CuAuPtTi (space group I-4m2) by GGA-PBEsol -> volume per atom 14.5 Å³ per atom
Ru10CrV (space group P1) by SOGGA -> volume per atom 13.0 Å³ per atom
Ta4Nb2Zr2Si3Ge (space group I4mm) by GAM -> volume per atom 17.0 Å³ per atom
LaPt (space group Fm-3m) by rev-vdW-DF2 -> volume per atom 27.4 Å³ per atom